r²SCAN gives the (211) surface of YNi (Pm-3m) (no spin) a surface energy of 1.29 J m-2.

r2SCAN+rVV10 gives MgZn3Te4 (Pnma) a total magnetic moment per atom of 0.00 Bohr magnetons per atom.

HSE06+D3 gives CaSc<sub>2</sub>Se<sub>4</sub> (R-3m) a calculated VBM–CBM gap of 2.03 eV.

DD-r2SCANH with spin-orbit coupling gives RbLiWO<sub>4</sub> (I-4) a DD-r²SCANH E<sub>g</sub>(min. direct) − E<sub>g</sub>(fundamental) of 0.00 eV.

r2SCAN, against HSE06's band edges predicts that the point defect H<sub>i</sub> in LaPoI (P2<sub>1</sub>/c) has a depth of the donor charge transition level from the CBM of 1.49 eV, an interstitial hydrogen acceptor energy E<sub>A</sub> − E<sub>V</sub> of 0.68 eV and a depth of the deepest CTL from the closest band edge of 0.68 eV.

HSE06 predicts that Ag<sub>2</sub>PdO<sub>2</sub> (Immm) has a calculated VBM–CBM gap of 1.16 eV.

r²SCAN predicts that Y<sub>2</sub>Ni<sub>2</sub>In (Cmmm) has an E<sub>f</sub> of -0.54 eV per atom.

VASP (PBEsol with hybrid band edges) predicts that GaSb, doped with 10^18.83 cm⁻³ Be, grown at 400 °C with anion share 0.7 has a log₁₀(p/cm⁻³) of 18.83, an acceptor ionisation energy of 0.0101 eV, a log10(compensating charge concentration [cm^-3]) of 13.11 and a supersaturation expressed as a chemical potential difference of -0.176 eV.